Simulation summary

GGA-PBEsol gives Nb randomly substituted for Al in RuAl in No. 221 (2.8 per 100 lattice sites, or 6% of the Al sites) a shortest distance from Nb to the nearest Nb of 3.11 Å, a shortest distance from Nb to the nearest Al of 2.91 Å, a shortest distance from Nb to the nearest Ru of 2.58 Å, a shortest distance from Al to the nearest Al of 2.93 Å, a shortest distance from Al to the nearest Ru of 2.55 Å and a shortest distance from Ru to the nearest Ru of 2.90 Å.